Computed values

Al4HfZrC5 (space group R3m), -3% biaxial strain in (11-20), no Poisson relaxation / DFT-LDA / computed electronic band gap: 0.0 eV
Hg3Sb2P4 (space group P-43m) / DFT (PBEsol) / E_form: 0.3 eV/atom